DFT results

At the HSE06 level, an ordered Sc$_{0.5}$Al$_{0.5}$N(100) slab (Pmc2$_1$, no. 26) (ScN-terminated, with AlN beneath, from the bulk band edges) shows an ionization energy of 3.77 eV. According to r2SCAN+rVV10, an ordered CuIn$_{0.5}$Al$_{0.5}$Te$_2$(101) slab (I$\bar{4}$, no. 82) (Te-terminated, with In beneath, from the bulk band edges) has an ionization energy of 4.91 eV. At the HSE06 level, a half-Heusler AuScSn(100) slab (terminated by a half layer of Au, with ScSn beneath, from the bulk band edges) shows an ionization energy of 4.05 eV. At the r2SCAN level, the (100) surface of Sc2Mo3O12 (Pbcn) (ending in O over O and MoO, from the bulk band edges) shows an ionization energy of 8.57 eV. At the r2SCAN+rVV10 level, an AuGaMg$_2$Se$_4$(001) slab (I$\bar{4}$2m, no. 121) (terminated by a half layer of Mg, with 2 Se beneath, from the bulk band edges) shows an ionization energy of 6.55 eV. According to r2SCAN, a BaPt$_2$S$_3$(101) slab (P4$_1$2$_1$2, no. 92) (terminated by a half layer of Pt, with Ba beneath, from the bulk band edges) has an ionization energy of 3.96 eV. According to r2SCAN, the (11$\bar{2}$0) surface of magnesium hafnate (MgHfO$_3$) (R3c, no. 161) (terminated by a half layer of O, with O, a half layer of O and Mg$_2$Hf$_2$ beneath, from the bulk band edges) has an ionization energy of 7.53 eV. At the HSE06 level, a Hf$_2$InPt$_2$Sb(112) slab (I$\bar{4}$2d, no. 122) (InSb-terminated, with 2 Pt beneath, from the bulk band edges) shows an ionization energy of 4.78 eV. At the r2SCAN level, an AgAsO$_6$Se(10$\bar{1}$0) slab (P312, no. 149) (Se-terminated, with 2 O beneath, from the bulk band edges) shows an ionization energy of 6.42 eV. At the HSE06 level, an O$_{12}$S$_3$V(01$\bar{1}$) slab (P$\bar{1}$, no. 2) (O-terminated, with 2 O, S, O, VO, O, O, O and S beneath, from the bulk band edges) shows an ionization energy of 10.08 eV. At the HSE06 level, the (110) surface of stannous tungstate (SnWO$_4$) (Pnna, no. 52) (O-terminated, with O, O, W and O beneath, from the bulk band edges) shows an ionization energy of 6.28 eV. At the r2SCAN+rVV10 level, a C$_{24}$H$_{24}$Cl$_6$Cu$_2$N$_4$O$_8$(01$\bar{1}$) slab (P$\bar{1}$, no. 2) (Cl-terminated, with HCl, Cl, a half layer of C$_2$H$_2$, CH$_2$ and H beneath, from the bulk band edges) shows an ionization energy of 5.46 eV. According to HSE06, the (110) surface of BeCdSi2P4 (I-4, #82) (P-terminated, with BeSi beneath, from the bulk band edges) has an ionization energy of 6.11 eV. According to HSE06, the (01-15) surface of Sr3Mn2O8 (R-3m) (ending in O over 2 O, from the bulk band edges) has an ionization energy of 6.93 eV. At the r2SCAN level, an AgBSe$_2$(101) slab (I$\bar{4}$2d, no. 122) (Se-terminated, with B beneath, from the bulk band edges) shows an ionization energy of 5.62 eV. According to r2SCAN, a cryolite-type sodium hexafluoroscandate(001) slab (NaF-terminated, with F beneath, from the bulk band edges) has an ionization energy of 8.16 eV. According to r2SCAN+rVV10, an ordered Mg$_{0.5}$Cd$_{0.5}$GeAs$_2$(110) slab (I$\bar{4}$, no. 82) (As-terminated, with MgGe beneath, from the bulk band edges) has an ionization energy of 5.09 eV. At the r2SCAN+rVV10 level, the (201) surface of orthorhombic Bi2Se3 (Pnma) (ending in Se over Bi, from the bulk band edges) shows an ionization energy of 5.45 eV. According to r2SCAN, a 57R-silicon carbide(01$\bar{1}$2) slab (terminated by SiC (out of Si$_4$C$_4$), with a half layer of Si$_4$C$_4$, a half layer of Si$_4$C$_4$, Si$_2$C$_2$ (out of Si$_3$C$_3$), Si$_4$C$_3$ (out of Si$_4$C$_4$) and Si$_4$C$_4$ beneath, from the bulk band edges) has an ionization energy of 5.96 eV. Measurements on SiC (cubic, F-43m) find an ionisation energy of 7 eV (photoemission threshold). At the HSE06 level, the (10$\bar{1}$0) surface of strontium dodecahydro-closo-dodecaborate (SrB$_{12}$H$_{12}$) (P31c, no. 159) (H-terminated, with a half layer of H, BH and BH beneath, from the bulk band edges) shows an ionization energy of 8.55 eV. At the r2SCAN level, the (001) surface of lanthanum pentaphosphide (LaP$_5$) (P2$_1$/m, no. 11) (La-terminated, with P beneath, from the bulk band edges) shows an ionization energy of 3.51 eV. According to r2SCAN, a CuNb$_3$O$_8$(001) slab (P2$_1$/c, no. 14) (O-terminated, with O beneath, from the bulk band edges) has an ionization energy of 6.59 eV. At the r2SCAN level, an ordered Cd$_{0.5}$Zn$_{0.5}$O(100) slab (Pna2$_1$, no. 33) (CdZnO-terminated, with O beneath, from the bulk band edges) shows an ionization energy of 5.83 eV. At the HSE06 level, the (001) surface of orthorhombic Ba2SiO4 (Pnma) (ending in Ba over 2 O, from the bulk band edges) shows an ionization energy of 5.04 eV.